First-principles data

compound, symmetry, system, functional, remark, result
NbTa₅N₃, "Cm, no. 8", "neutral Ta self-interstitial, 27-atom cell, from the pure elements", PBE, -, formation energy 9.29 eV
Si₅GeN₈, "Pm, no. 6", -, SCAN, doubtful: it includes the strain energy of another functional's geometry, energy of mixing from Ge3N4 and Si3N4 in the P63/m structure 10.79 meV/atom